Calculated properties

According to binary-encounter-Bethe (BEB) theory on G0W0 levels//ωB97X-D3(BJ), gaseous SrBr (name: strontium monobromide) (remark: not checked against measurements) has a Maxwell-averaged electron ionisation rate coefficient ⟨σv⟩ at T<sub>e</sub> = 2 eV of 3.2e-15 m³/s, a Maxwell-averaged electron ionisation rate coefficient ⟨σv⟩ at T<sub>e</sub> = 3 eV of 1.3e-14 m³/s, a Maxwell-averaged electron ionisation rate coefficient ⟨σv⟩ at T<sub>e</sub> = 5 eV of 4.3e-14 m³/s and a Maxwell-averaged electron ionisation rate coefficient ⟨σv⟩ at T<sub>e</sub> = 10 eV of 1.3e-13 m³/s.

At the binary-encounter-Bethe (BEB) theory on G0W0 levels//ωB97X-D3(BJ) level, gaseous iPrCpH (name: 1-isopropylcyclopentadiene) (remark: not checked against measurements) shows a Maxwell-averaged electron ionisation rate coefficient ⟨σv⟩ at T<sub>e</sub> = 2 eV of 6.5e-16 m³/s, a Maxwell-averaged electron ionisation rate coefficient ⟨σv⟩ at T<sub>e</sub> = 3 eV of 4.7e-15 m³/s, a Maxwell-averaged electron ionisation rate coefficient ⟨σv⟩ at T<sub>e</sub> = 5 eV of 2.9e-14 m³/s and a Maxwell-averaged electron ionisation rate coefficient ⟨σv⟩ at T<sub>e</sub> = 10 eV of 1.5e-13 m³/s.

At the binary-encounter-Bethe (BEB) theory on G0W0 levels//ωB97X-D3(BJ) level, gaseous NH2Cl (name: chloroamine) (remark: not checked against measurements) shows a Maxwell-averaged electron ionisation rate coefficient ⟨σv⟩ at T<sub>e</sub> = 2 eV of 1.3e-16 m³/s, a Maxwell-averaged electron ionisation rate coefficient ⟨σv⟩ at T<sub>e</sub> = 3 eV of 1.1e-15 m³/s, a Maxwell-averaged electron ionisation rate coefficient ⟨σv⟩ at T<sub>e</sub> = 5 eV of 7.8e-15 m³/s and a Maxwell-averaged electron ionisation rate coefficient ⟨σv⟩ at T<sub>e</sub> = 10 eV of 4.2e-14 m³/s.

According to binary-encounter-Bethe (BEB) theory on Hartree-Fock orbitals with an ωB97M-V threshold, gaseous Ga(NH2)(NHtBu)2 (name: amidobis(tert-butylamido)gallium) (remark: not checked against measurements) has a Maxwell-averaged electron ionisation rate coefficient ⟨σv⟩ at T<sub>e</sub> = 2 eV of 6.9e-16 m³/s, a Maxwell-averaged electron ionisation rate coefficient ⟨σv⟩ at T<sub>e</sub> = 3 eV of 5.3e-15 m³/s, a Maxwell-averaged electron ionisation rate coefficient ⟨σv⟩ at T<sub>e</sub> = 5 eV of 3.6e-14 m³/s and a Maxwell-averaged electron ionisation rate coefficient ⟨σv⟩ at T<sub>e</sub> = 10 eV of 2e-13 m³/s.

At the binary-encounter-Bethe (BEB) theory on G0W0 levels//ωB97X-D3(BJ) level, gaseous SiCl2(NHtBu) (name: (tert-butylamido)dichlorosilicon) (remark: not checked against measurements) shows a Maxwell-averaged electron ionisation rate coefficient ⟨σv⟩ at T<sub>e</sub> = 2 eV of 5.7e-16 m³/s, a Maxwell-averaged electron ionisation rate coefficient ⟨σv⟩ at T<sub>e</sub> = 3 eV of 4.6e-15 m³/s, a Maxwell-averaged electron ionisation rate coefficient ⟨σv⟩ at T<sub>e</sub> = 5 eV of 3.1e-14 m³/s and a Maxwell-averaged electron ionisation rate coefficient ⟨σv⟩ at T<sub>e</sub> = 10 eV of 1.7e-13 m³/s.

According to binary-encounter-Bethe (BEB) theory on G0W0 levels//ωB97X-D3(BJ), gaseous SiF4(NMe3) (name: tetrafluoro(trimethylamine)silicon) (remark: not checked against measurements) has a Maxwell-averaged electron ionisation rate coefficient ⟨σv⟩ at T<sub>e</sub> = 2 eV of 8.6e-17 m³/s, a Maxwell-averaged electron ionisation rate coefficient ⟨σv⟩ at T<sub>e</sub> = 3 eV of 1.2e-15 m³/s, a Maxwell-averaged electron ionisation rate coefficient ⟨σv⟩ at T<sub>e</sub> = 5 eV of 1.2e-14 m³/s and a Maxwell-averaged electron ionisation rate coefficient ⟨σv⟩ at T<sub>e</sub> = 10 eV of 8.4e-14 m³/s.

According to binary-encounter-Bethe (BEB) theory on G0W0 levels//ωB97X-D3(BJ), gaseous SiF(SH) (name: fluoro(sulfanyl)silicon) (remark: not checked against measurements) has a Maxwell-averaged electron ionisation rate coefficient ⟨σv⟩ at T<sub>e</sub> = 2 eV of 2.8e-16 m³/s, a Maxwell-averaged electron ionisation rate coefficient ⟨σv⟩ at T<sub>e</sub> = 3 eV of 2.1e-15 m³/s, a Maxwell-averaged electron ionisation rate coefficient ⟨σv⟩ at T<sub>e</sub> = 5 eV of 1.3e-14 m³/s and a Maxwell-averaged electron ionisation rate coefficient ⟨σv⟩ at T<sub>e</sub> = 10 eV of 6.3e-14 m³/s.